formula, space group, system, method, remark, shortest oxygen-boron distance [angstrom], distance from O to the nearest ideal B lattice site (vacant) [angstrom]
TaB2, #191, "O bound to the B vacancy, O coordinated by 1 B", r²SCAN, "the real crystal is probably full of vacancies, unlike this ideal one", 1.39, 0.94